Computed values

pristine p(2×2)-reconstructed Si(100) with buckled dimers, O atom (in C5O5W; bonded to C; O-C 1.14 Å) of reacted W(CO)6 (split into C5O5W (on Si) and CO (on Si)), surface coverage 0.85 nm⁻² by PBEsol ΔSCF on r2SCAN+rVV10 geometries (remark: its lab check passed, but had no case like this; other products may be lower; less sure, as electrons probably drifted into a level that the hole pulls down) -> O 1s core-electron binding energy (CEBE) from the adsorbate-free substrate's vacuum level on a scale anchored to one measured line 538.49 eV
CH3(ad) on a Ru(0001) slab preloaded with 1.3 C5H4Et groups per nm², A = 1.59 nm² by rev-vdW-DF2 (remark: this method missed its lab check on clean surfaces) -> adsorption energy (negative values indicate binding) -2.33 eV
Pca2_1 HfO2 (011) slab in vacuum (8 cation layers), polarization along c, HF adsorbed on both sides, 3 per side per 37 Å² surface cell by r2SCAN+rVV10 (remark: not checked against measurements) -> mean bond length of F bound to 1 cation (at the polarization's positive face) 2.00 Å, mean Bader charge of F bound to 1 cation (at the polarization's positive face) -0.75 e, mean M–(μ_2-F) bond distance on the face with positive bound charge 2.14 Å, avg. Bader charge of F (CN = 2, +P surface) -0.78 e, mean M–(μ_3-O) bond distance on the face with positive bound charge 2.07 Å, avg. Bader charge of O (CN = 3, +P surface) -1.29 e
gas-phase reaction SnCl3(NEtMe) → SnHCl3 + MeN=CHMe by CCSD(T)//PBE0-D3(BJ) (remark: not checked against measurements) -> enthalpy change of the reaction at 298 K 84.7 kJ/mol
methylated amorphous SiO2 (a model of SiOCH), with 2.8 Si-CH3 and 1.4 OH per nm², reaction O-[C3H9Si]* + Ru(EtCp)2 → O-Ru(EtCp)* + [C3H9Si]EtCp (Ru(EtCp)2 = bis(ethylcyclopentadienyl)ruthenium) at a full inhibitor layer of (dimethylamino)trimethylsilane (bound by SiMe3(NMe2) + H* → SiC3H9* + C2H7N; 0.7 per nm²), 1.45 nm² cell, gas at 10 Pa by transition-state theory on r2SCAN+rVV10 (remark: not checked against measurements; a higher saddle may lie on the way; from a constrained structure, not a true saddle; one patch of a glass that a learned potential made; the slab may have a lower form; with estimated vibrations) -> log10 of the pre-exponential factor for the reaction from the adsorbed state in s⁻¹ at 250 °C 13.2, log10 of the forward rate constant from the adsorbed state (s⁻¹) at 250 °C -22.7
gas-phase oxidative addition Rh(C2H4)(acac) + H2O → RhH(C2H4)(acac)(OH), acac: acetylacetonate by transition-state theory with Eckart tunneling on PBE0-D3(BJ)//ωB97X-D3(BJ) (remark: the same calculation in ωB97M-V missed its lab check on rates; may be far slower at low pressure) -> log₁₀ of the rate coefficient in cm³ molecule⁻¹ s⁻¹ at 100 °C in the high-pressure limit -15.4, log₁₀ of the rate coefficient in cm³ molecule⁻¹ s⁻¹ at 200 °C in the high-pressure limit -15.1, log₁₀ of the rate coefficient in cm³ molecule⁻¹ s⁻¹ at 300 °C in the high-pressure limit -14.8, log₁₀ of the rate coefficient in cm³ molecule⁻¹ s⁻¹ at 400 °C in the high-pressure limit -14.6
solid Ni(C12H28NP2Se)2 (C12H28NP2Se has SMILES CC(C)P(N=P([Se-])(C(C)C)C(C)C)C(C)C), P21/c phase, molecular solid, 2 formula units in each primitive cell by rev-vdW-DF2 (remark: this method missed its lab check on differences between like compounds; probably too high, as the crystal has no thermal expansion or disorder) -> molar sublimation entropy Δ_subS_m(298 K, 1 bar) 283 J/(mol K)
bare Mo(110), reaction CHO2* → H* + CO2 at a full inhibitor layer of HCOOH (bound by HCOOH → CHO2* + ½ H2; 7.2 per nm²), 1.54 nm² cell by rev-vdW-DF2//r2SCAN+rVV10 (remark: r2SCAN+rVV10 missed its lab check on layers' densities and losses) -> heat of reaction at the DFT energy level (ΔE), to adsorbed products 0.73 eV, reaction energy with products at infinite separation 1.82 eV, product desorption energy 1.09 eV
gas-phase reaction e + GaH2Cl → GaHCl + H⁺ + 2e by ωB97M-V//ωB97X-D3(BJ) (remark: not checked against measurements) -> thermochemical threshold at 0 K 16.76 eV
gaseous Al(nBu)Cl2, name: butyldichloroaluminium by B2GP-PLYP-D3(BJ)//ωB97X-D3(BJ) -> vertical ionisation energy (VIE) 10.17 eV, adiabatic IP 9.14 eV
trifluoroacetylacetone (enol) adsorbed on bare Cu(111), undissociated, 1.14 molecules/nm² by vdW-DF2 (remark: the same calculation in r2SCAN+rVV10 missed its lab check) -> E_ads (negative for stable adsorption) -0.52 eV
wurtzite AlN co-doped with Mg (16.7% of cation sites) and Ti (16.7% of cation sites), (0001) film, +3% epitaxial strain, one Al32Mg8Ti8N48 SQS supercell by DFT (PBEsol) (remark: not checked against measurements) -> a-axis lattice constant 3.289 Å, unit-cell parameter c 4.815 Å